DFT results

revPBE run on platinum palladium nickel silicide PtPd2NiSi4 in Pm finished: average DOS within approximately ±0.2 eV of the Fermi level = 0.278 states/eV per atom
LDA run on Ti-Ga compound Ti2Ga in P6_3/mmc, +2% axial strain in the [11-20] direction finished: average DOS within approximately ±0.2 eV of the Fermi level = 1.230 states/eV per atom
r²SCAN run on vanadium iron nitride VFe3N in P4/mmm, (110) biaxial strain, ε = -1% (remark: doubtful) finished: average DOS within approximately ±0.2 eV of the Fermi level = 0.901 states/eV per atom, DOS spin polarization near E_F = -54.82 %, largest local spin magnetic moment μ_spin = 2.751 Bohr magnetons
PBE run on Fe-Co-Ni compound Fe4Co3Ni in Pmm2, (010) biaxial strain, ε = -2% finished: average DOS within approximately ±0.2 eV of the Fermi level = 1.540 states/eV per atom, DOS spin polarization near E_F = 15.57 %, largest local spin magnetic moment μ_spin = 2.354 Bohr magnetons